Computed values

At the HSE level, Cl on C's site next to vanadium (V, which isn't a vacancy) on Si's site in 4H-SiC (P63mc) (4H polytype, charge +2, spin 1, on the quasi-cubic site of C and the quasi-cubic site of Si, about C3v symmetry, nucleus: Si with 4 C at 1.84 to 1.91 Å, 3.17 Å from the atom with the most spin, mean of 6 alike) (remark: the isotropic part lacks core polarization) shows an isotropic hyperfine constant a(²⁹Si) of -5.22 MHz and a ²⁹Si anisotropic HFCC A_aniso (A∥ = A_iso + 2A_aniso) of -0.50 MHz. According to PBEsol on HSE06 geometries, lithium in an interstitial position complexed with substitutional gold in Si (charge 0, spin 1, about C3v symmetry, nucleus: Si with 4 Si at 2.33 to 2.36 Å, 3.8 Å from the atom with the most spin, mean of 3 alike) (remark: the ground state is unsure; the isotropic part lacks core polarization) has an isotropic hyperfine constant a(²⁹Si) of -6.45 MHz and a ²⁹Si anisotropic HFCC A_aniso (A∥ = A_iso + 2A_aniso) of -1.68 MHz.